Simulation summary

r2SCAN+rVV10 gives AlN(10-10), with one OH on each top Al and one H on each top N, after adsorbing 8.6 HCl per nm² (0.93 nm² cell) (remark: a rebuilt layer, which a real surface needn't reach; from a provisional projection; the starting surface has a lower form) a mean Cl-Al ICOHP (added Cl bonded to 1 Al) of -5.61 eV and a mean Cl-Al bond order ICOBI (added Cl bonded to 1 Al) of 0.64.